Simulation summary

compound & system & functional & remark & result \\
\hline
N3≡Ga• dangling bond near the SiO2/GaN polar-face interfaces & 0.7 Å into the GaN from interface 1, the Ga face, (0001), of GaN against SiO2, total charge 0, reaction: among the atoms of Ga• + HF, a step that breaks Ga-O, Ga-F, Ga-O and O-H and forms Ga-F and H-H & RPBE & one path at one site in one model; a more direct path may be much lower; may include a change elsewhere in the stack; more than one step, with one saddle converged; not checked against measurements & reverse barrier 0.89 eV \\
Si dangling bond (backed by two O and one Ge) near the interface of SiO2 on Ge(001) & 1.1 Å into the amorphous SiO2 from interface 2, total charge 0, reaction: Si• + H2O → Si-OH + H & r2SCAN & one path at one site in one model; the released atom ends up bonded, not free; more than one step, with one saddle converged; not checked against measurements & reverse barrier 0.89 eV \\
a Ge dangling bond (backed by two Ge and one O) near the interface of GeO2 on Ge(001) & 0.9 Å into the Ge from interface 1, total charge +1, reaction: Ge-H + H on an anion → bare Ge + H2 & r2SCAN & one path at one site in one model; not checked against measurements & reverse barrier 0.12 eV \\
N dangling bond (backed by two Si) near the interface of nitrided SiO2 on Si0.75Ge0.25(110) strained to Si & 0.3 Å into the amorphous SiO2 from interface 2, total charge 0, reaction: N• + H2 → N-H + H & r2SCAN & one path at one site in one model; the released atom ends up bonded, not free; not checked against measurements & reverse barrier 1.49 eV \\
an N dangling bond (backed by three Ga) near the interface of HfO2 on GaN(0001) & 1.1 Å into the GaN from interface 2, the N face, (000-1), of GaN against HfO2, total charge 0, reaction: N• + H2 → N-H + H & HISS & one path at one site in one model; the released atom ends up bonded, not free; may include a change elsewhere in the stack; not checked against measurements & reverse barrier 1.54 eV \\
amorphous SiO2 slab with 4.1 Si-bound CH3 groups per nm² of surface & etch step (*O)3Si(CH3) + HF(g) + NH3(g) → (*O)3SiF + CH4(g) + NH3(g) (HF replacing CH3, with NH3 as the proton's relay), Si site with initial Si-O bond lengths of 1.61, 1.64 and 1.66 Å and Si-C of 1.84 Å, cleavage of the 1.84 Å bond, 1.45 nm² surface cell & HSE06-D3(BJ)//r2SCAN+rVV10 with a ωB97M-V cluster correction & r2SCAN+rVV10 missed its lab check on barriers; a higher saddle may lie on the way; may include the release of crowding strain; one patch of a glass that a learned potential made; one site of one small amorphous model; the saddle covers only a later part of the step; the saddle covers only part of the step & reverse barrier (from the adsorbed products) 2.72 eV \\
O vacancy near the amorphous Al2O3/amorphous InGaZn4O7 interface & 6.4 Å into the amorphous InGaZn4O7 from interface 1, total charge +1, reaction: H in the O vacancy → the vacancy + H on a nearby anion & r2SCAN & one path at one site in one model; the products have a lower arrangement; not checked against measurements & reverse barrier 1.03 eV; reaction energy (final less initial state) -0.07 eV \\
fluorinated monoclinic HfO2(-111) surface at a F coverage of 18.3 nm⁻² & ligand transfer F* + BCl3 → Cl* + BFCl2, which hands Cl to a top Hf atom (originally bonded to 5 F and 3 O; already with 2 Cl in place of as many F; already 2.8 Å from its original site), periodic surface cell, 1.31 nm² in area & HSE06-D3(BJ)//r2SCAN+rVV10 & r2SCAN+rVV10 missed its lab check on barriers; a higher saddle may lie on the way; other bonds change too; the saddle covers only part of the step; the starting surface has a lower form; the surface is metastable, as it has a lower form & reverse barrier (from the adsorbed products) 0.79 eV \\
O vacancy near the amorphous HfO2/amorphous InGa3Zn2O8 interface & 6.3 Å into the amorphous InGa3Zn2O8 from interface 1, total charge +2, reaction: H in the O vacancy + H on a nearby anion → the vacancy + H2 & HSE06 & one path at one site in one model; the H2 is bound to the site; a doubtful saddle; the end is hardly a minimum; an unconfirmed saddle; not checked against measurements & reverse barrier 0.00 eV \\
fluorinated anatase TiO2(001), with 4.7 terminal F per nm² & etch step *TiF + *O + HF(g) + H2O(g) → *TiF-F + *O-H + H2O(g) (HF splitting its H-F bond over TiF and O, with H2O as the proton's relay), 1.28 nm² cell & ωB97M-V//r2SCAN+rVV10 & not checked against measurements; a barrierless path may exist; a higher saddle may lie on the way; the saddle covers only a later part of the step; the saddle covers only part of the step & reverse barrier (from the adsorbed products) 0.46 eV \\
Ge(100)-2×1 with the dangling bond of every dimer atom saturated by one H & etch step (*Ge)GeF3 + HCl(g) → *GeH + GeClF3(g) (HCl breaking the last Ge-Ge back bond; once the site has reacted with 2 HF), simulation box with 1.28 nm² in-plane area & r2SCAN+rVV10 & this method missed its lab check on barriers; may include the relief of strain in an etched pit; other bonds change too & reverse barrier (from an intermediate) 0.61 eV \\
N dangling bond (backed by two Si) near the interface of Si3N4 on the polar faces of GaN & 1.8 Å into the amorphous Si3N4 from interface 2, the N face, (000-1), of GaN against Si3N4, total charge 0, reaction: among the atoms of N• + H2, a step that breaks N-H and N-H and forms N-H & RPBE & one path at one site in one model; a more direct path may be much lower; more than one step, with one saddle converged; the products have a lower arrangement; not checked against measurements & reverse barrier 0.06 eV \\